Calculated properties

1. GaNb7 in Im-3m: r2SCAN shear modulus μ 50 GPa, elastic modulus 137 GPa
2. Mg4ZnSe5 in P3m1: r²SCAN+rVV10 shear modulus μ 18 GPa, elastic modulus 49 GPa
3. GaMg2BaSi in I4mm: r2SCAN shear modulus μ 38 GPa, elastic modulus 91 GPa
4. Zn6AgLi in Pmm2: r2SCAN shear modulus μ 43 GPa, elastic modulus 110 GPa
5. TiSc4N5 in Immm: r2SCAN shear modulus μ 179 GPa, elastic modulus 427 GPa
6. W3Ta4 in I4/mmm: r2SCAN shear modulus μ 76 GPa, elastic modulus 206 GPa
7. GaFeLa2O6 in P21/c: r²SCAN+U shear modulus μ 87 GPa, elastic modulus 223 GPa
8. MgCd4O5 in I4/m: r2SCAN shear modulus μ 60 GPa, elastic modulus 159 GPa
9. Dy2CaTe4 in C2/m: r2SCAN shear modulus μ 21 GPa, elastic modulus 51 GPa
10. SrPtSi2 in Cmcm: r²SCAN+rVV10 shear modulus μ 49 GPa, elastic modulus 127 GPa
11. Ru3Zr3Ge2B in P-62m: r2SCAN shear modulus μ 112 GPa, elastic modulus 282 GPa
12. SiSe in Cmc21: r2SCAN shear modulus μ 16 GPa, elastic modulus 38 GPa
13. Hf3Ir5B2 in P4/mbm: PBEsol shear modulus μ 134 GPa, elastic modulus 345 GPa
14. TaFeSe3 in P21/m: r²SCAN+rVV10 shear modulus μ 22 GPa, elastic modulus 55 GPa
15. CoZr2P in P21/m: r²SCAN+rVV10 shear modulus μ 89 GPa, elastic modulus 223 GPa
16. Bi3CeS6 in P21/m: r²SCAN+rVV10 shear modulus μ 20 GPa, elastic modulus 53 GPa
17. V2Zr2C3 in C2/m: PBEsol shear modulus μ 133 GPa, elastic modulus 330 GPa
18. Mo2Hg2O7 in P2/c: r2SCAN shear modulus μ 26 GPa, elastic modulus 68 GPa
19. Ni3Si4 in Pnma: r2SCAN shear modulus μ 67 GPa, elastic modulus 176 GPa
20. In2Ni3Se2 in R-3m: r²SCAN+rVV10 shear modulus μ 37 GPa, elastic modulus 98 GPa
21. SnFeLaSrO6 in Pc: r²SCAN+U shear modulus μ 81 GPa, elastic modulus 209 GPa
22. Zr4InS8 in R-3m: r2SCAN shear modulus μ 20 GPa, elastic modulus 46 GPa
23. GaCdAgTe3 in C222: r²SCAN+rVV10 shear modulus μ 15 GPa, elastic modulus 42 GPa
24. AlW2Si3 in P4mm: r²SCAN+rVV10 shear modulus μ 160 GPa, elastic modulus 386 GPa
25. NiZrSb in F-43m: r2SCAN shear modulus μ 61 GPa, elastic modulus 158 GPa
26. Sc4AsSe3 in I4/mmm: r2SCAN shear modulus μ 52 GPa, elastic modulus 130 GPa
27. TlMgBa3 in Cmcm: r²SCAN+rVV10 shear modulus μ 10 GPa, elastic modulus 26 GPa
28. SnRh3Mg3 in R-3m: r2SCAN shear modulus μ 68 GPa, elastic modulus 172 GPa
29. La3Ga4 in Immm: r2SCAN shear modulus μ 34 GPa, elastic modulus 85 GPa
30. Cd3Te2Se in Cc: r²SCAN+rVV10 shear modulus μ 14 GPa, elastic modulus 38 GPa
31. murdochite-type MnNi6O8: r2SCAN shear modulus μ 91 GPa, elastic modulus 235 GPa
32. V16FeSi7O56 in P-1: r2SCAN shear modulus μ 49 GPa, elastic modulus 101 GPa